Simulation summary

Q: What does MACE-MPA-0 (machine-learned potential) give for a neutral vacant Te site (site 3 of 3) in orthorhombic Cd8SSeTe6 [#25] (32-atom cell, from the pure elements)?
A: The formation enthalpy is 2.44 eV.

Task: estimate the EAM (force field) result for the (11-20) surface plane of rhombohedral Ni2Al5 [#166] (4.3 Å film).
Answer: E_surf 1.43 J/m²

Task: estimate the SevenNet-l3i5 (machine-learned potential) result for the (010) surface plane of monoclinic Y2ScInN4 [#12] (8.4 Å film).
Answer: E_surf 1.92 J/m²

Q: What does DFT-r2SCAN give for the (010) surface of FeNi3B4 [Amm2] (5.7 Å film) (remark: doubtful: it includes the strain energy of another functional's geometry)?
A: The E_surf is 2.70 J/m².